DFT results

Crystal, System, Functional, Remark, Result
monoclinic hafnium oxide, "Nb-vacancy pair (Nb_Hf–V_O), on O bonded to 3 Hf at 2.08 Å on average, magnetization 0 μB per cell at charge +3 and 1 μB per cell at charge +2", HSE06 + one-dimensional multiphonon theory, "the pair isn't bound at some charges; from an extrapolated curve; other routes probably dominate; such values missed their lab check badly, and real capture can be far faster", "electron-capture cross section of the +3 charge state at 300 K, direct multiphonon process 1.8e-19 cm²; electron-capture cross section of the +3 charge state at 150 K, direct multiphonon process 4.4e-20 cm²; electron-capture cross section of the +3 charge state at 450 K, direct multiphonon process 1e-18 cm²; Cn (300 K, direct multiphonon capture, defect charge q = +3 before capture) 1.7e-12 cm³/s; activation energy of the electron capture cross-section near 300 K, charge state +3 0.09 eV"
"Si(111), with one F on each top Si atom", -, HSE06 ΔSCF on r2SCAN+rVV10 geometries, an idealized termination, BE(Si 2p3/2) relative to E_vac for interior atoms ~5 Å beneath the surface (single-line experimental calibration) 106.18 eV
amorphous SiO2 with 4.1 OH per nm², "reaction O-[C4H12NSi]* + Hf(MeCp)2Me(OMe) → O-Hf(MeCp)2(OMe)* + [C4H12NSi]Me (Hf(MeCp)2Me(OMe) = methoxo(methyl)bis(methylcyclopentadienyl)hafnium) at a full inhibitor layer of bis(dimethylamino)dimethylsilane (bound by SiMe2(NMe2)2 + H* → SiC4H12N* + C2H7N; 2.1 per nm²), 1.45 nm² cell, gas at 10 Pa", transition-state theory on r2SCAN+rVV10, not checked against measurements; a higher saddle may lie on the way; an unconfirmed saddle; one patch of a glass that a learned potential made; the slab has a lower form; with estimated vibrations, base-10 logarithm of the Arrhenius A factor for reaction from the adsorbed precursor state in s⁻¹ at 250 °C 12.8; decadic logarithm of the rate coefficient in s⁻¹ for reaction out of the adsorbed state at 250 °C -14.5
removal of one chlorine atom from an isolated RhClBr2 molecule to leave RhBr2, -, r2SCAN-D4//ωB97X-D3(BJ), not checked against measurements; a ground state's spin is unsure, BDE at 0 K 2.42 eV
In-N bond breaking by F⁻(aq) in InN modeled as an In(OH)F(H2O)-NHIn(OH)2(H2O) cluster, "3 additional explicit water molecules, 1 M etchant, pathway in which the metal first binds the incoming group", PBE0-D3(BJ)/SMD//B3LYP-D4, "this method missed its lab check; includes the metal's uptake of water; the metal may hold too few waters; forms with a further bridge, which can be much lower, were left out", "relative Gibbs energy of the pre-reactive complex (25 °C, separated reactants as zero) -10.0 kJ/mol; Gibbs free energy change at 25 °C from the separated reactants to transition state 1 (In-F bond-forming step) 21.2 kJ/mol; relative Gibbs energy ΔG of the intermediate (bond uncleaved, incoming non-water group bound to the metal, 25 °C, separated reactants as zero) -14.8 kJ/mol; free energy of the second transition state (In–N bond breaking) relative to the isolated reactants at 25 °C 47.3 kJ/mol; ΔG(separated reactants → product complex) at 25 °C -19.2 kJ/mol"
a-Al2O3 (7.2 OH/nm²), "tricarbonyl(cycloheptatriene)molybdenum adsorbed on a full inhibitor layer of acetic acid (bound by AcOH + OH* → C2H3O2* + H2O; 5.4 per nm²), A = 1.11 nm², P = 10 Pa", transition-state theory on rev-vdW-DF2//r2SCAN+rVV10, not checked against measurements; one patch of a glass that a learned potential made; the reference layer relaxed to a lower form; the slab has a lower form; with estimated vibrations, "lg θeq for molecular adsorption at 250 °C, with no reactions considered -9.2"
near-interface N-Ga3 dangling bond for Al2SiO5 on GaN(0001), "1.1 Å into the GaN from interface 2, the N face, (000-1), of GaN against Al2SiO5, total charge 0, reaction: among the atoms of N• + H2, a step that breaks N-H and forms N-H", RPBE, one path at one site in one model; a more direct path may be much lower; not checked against measurements, energy of the transition state with respect to the neutral dangling bond plus free H2 1.29 eV
process GeBr3I(g) + e⁻ → GeBr3(g) + I⁺(g) + 2e⁻, -, B2GP-PLYP-D3(BJ)//ωB97X-D3(BJ), not checked against measurements, thermochemical reaction threshold ΔE(0 K) 12.72 eV
amorphous TiO2 with 4.1 OH per nm², "MoCl5 adsorbed on a full inhibitor layer of (dimethylamino)trimethylsilane (bound by SiMe3(NMe2) + H* → SiC3H9* + C2H7N; 3.4 per nm²), 1.46 nm² cell", rev-vdW-DF2//r2SCAN+rVV10, not checked against measurements; one patch of a glass that a learned potential made, "adsorption energy for molecular (undissociated) adsorption, negative if favourable -0.50 eV"
low-density a-InGaZnO4 model with ρ = 5.53 g·cm⁻³, "In atom (neighbours O at 2.06, 2.19, 2.27 and 2.30 Å; nearest metal In at 3.19 Å; 2.27 Å from the defect) with the most spin in its sphere at an O vacancy (charge +1; the missing O was bonded to 1 In, 1 Ga and 1 Zn; nearest metals In at 2.3 Å, Zn at 2.3 Å, Ga at 2.6 Å, Zn at 3.2 Å and Zn at 3.4 Å)", LAK on r2SCAN geometries, a learned potential made the glass; it may ionize in a larger cell, integrated s spin density within the atom's PAW sphere 0.178 electrons; spin-up minus spin-down p occupancy of the atom's PAW sphere 0.086 electrons; d contribution to the atomic spin moment inside the PAW sphere -0.009 electrons
cleavage of the Ge–H bond in the Ge(SiH3)2F–H cluster model of SiGe by HF2⁻ in aqueous solution, "adduct-free direct pathway, 1 M etchant, 3 added explicit waters", PBE0-D3(BJ)/SMD//B3LYP-D4, this method missed its lab check; the change with temperature is unreliable; ωB97M-V's barriers for Ge and SiGe are far above those from measured etch rates, decadic logarithm of the Eyring–Polanyi rate per bond in s⁻¹ at 80 °C with etchant at 1 mol dm⁻³ -6.3
substitutional Ga at a site 2.1 Å below the Cu(111) surface, -, r2SCAN+rVV10 on rescaled rev-vdW-DF2 geometries, the same calculation in rev-vdW-DF2 missed its lab check on pure metals, "formation energy of substitutional Ga at the Cu site relative to GaH3(g) − 3/2 H2(g) and Cu(s) -1.89 eV; seg. energy (ref. like site at depth 4.1 Å, negative favors this site) 0.07 eV"
one Ga atom filling a single Ta vacancy 1.2 Å beneath the Si-terminated (10-12) facet of TaSi2, gallium relaxes away from the ideal site, rev-vdW-DF2, this method missed its lab check on pure metals, "formation energy of substitutional Ga at the Ta site relative to GaH3(g) − 3/2 H2(g) and Ta(s) 0.13 eV; seg. energy (ref. like site at depth 4.2 Å, negative favors this site) -2.26 eV"
amorphous In-Ga-Zn oxide (In:Ga:Zn = 4:2:3), "Ga atom (bonded to 4 O; 2.44 Å from the defect) at an O vacancy holding one H (charge -1; as H on metal; the missing O was bonded to 2 In and 2 Ga; nearest metals In at 1.5 Å, Zn at 1.7 Å, In at 2.3 Å, Ga at 2.8 Å and Ga at 3.7 Å)", r2SCAN, "not checked against measurements; a learned potential made the glass; metals trap two of the electrons, and in HSE06 such forms are almost never as stable as charge +1; without the cell's charged background, about 0.2 eV higher per unit of positive charge; with the core hole its sign may differ", initial-state Ga 1s core-level binding energy shift relative to the Ga average in the defect-free film 0.14 eV; initial-state chemical shift of the Ga 1s XPS binding energy from the same atom's defect-free value 0.01 eV
the gas-phase dissociative electron attachment e⁻ + InH(OH2) → In(OH2)⁻ (as loosely held pieces) + H, -, CCSD(T)//ωB97X-D3(BJ), not checked against measurements, thermochemical reaction threshold ΔE(0 K) 2.08 eV
gas-phase dissociative ionization e⁻ + GeCl2(NHMe2) → GeCl(NHMe2) + Cl⁺ + 2 e⁻, -, ωB97M-V//ωB97X-D3(BJ), not checked against measurements, thermochemical reaction threshold ΔE(0 K) 17.19 eV